Calculated properties

Q: What does HSE06 on r2SCAN geometries give for Ge-doped AlAs (F-43m, 6.8×10²⁰ cm⁻³, 3.12% of Al sites substituted) (periodic dopants in charge state q = 0, undoped lattice parameters from r2SCAN, w/o SOC) (remark: not checked against measurements)?
A: The Ge character of the CBM is 3.7 % and the exchange splitting of the conduction band minimum (minority minus majority spin) is 0.029 eV.